At the BEEF-vdW against the same mixture relaxed again level, Li2CuTaTe4 [P-42m] (compare: mixture) shows an energy in BEEF-vdW above the mixture of its competing phases of 22 meV per atom. At the BEEF-vdW against the same mixture relaxed again level, Hf3LiN4 [Pm-3m, cubic] (compare: mixture) shows an energy in BEEF-vdW above the mixture of its competing phases of 42 meV per atom. At the BEEF-vdW against the same mixture relaxed again level, CaSc4Tb3Te8 [R-3m, rhombohedral] (compare: mixture) shows an energy in BEEF-vdW above the mixture of its competing phases of 67 meV per atom. At the BEEF-vdW against the same mixture relaxed again level, perovskite CaNbO3 (compare: mixture) shows an energy in BEEF-vdW above the mixture of its competing phases of 62 meV per atom. According to BEEF-vdW against the same mixture, FIr3Li4 [P6_3/mmc, hexagonal] (compare: mixture) has an energy in BEEF-vdW above the mixture of its competing phases of 30 meV per atom. At the BEEF-vdW against the same mixture relaxed again level, HLi2 [R-3m, rhombohedral] (compare: mixture) shows an energy in BEEF-vdW above the mixture of its competing phases of 50 meV per atom. According to BEEF-vdW against the same mixture relaxed again, Cs7Rb2AuO [Cmcm] (compare: mixture) has an energy in BEEF-vdW above the mixture of its competing phases of 41 meV per atom. According to BEEF-vdW against the same mixture relaxed again, AlNZr2 MAX phase (compare: mixture) has an energy in BEEF-vdW above the mixture of its competing phases of 40 meV per atom. According to BEEF-vdW against the same mixture, AlCa2Pd6 [Fm-3m, cubic] (compare: mixture) has an energy in BEEF-vdW above the mixture of its competing phases of 19 meV per atom.